DFT results

Calculations on Y₂Sc₃S₇ [C2/m, No. 12] with r²SCAN yield a mean Bader basin volume (Y) of 14.5 Å³, a mean Bader basin volume (Sc) of 10.2 Å³ and a mean Bader basin volume (S) of 26.5 Å³.
Calculations on TiTa₆C₃S₆ [C2/m, No. 12] with r²SCAN yield a mean Bader basin volume (Ti) of 10.3 Å³, a mean Bader basin volume (Ta) of 11.6 Å³, a mean Bader basin volume (C) of 11.8 Å³ and a mean Bader basin volume (S) of 22.2 Å³.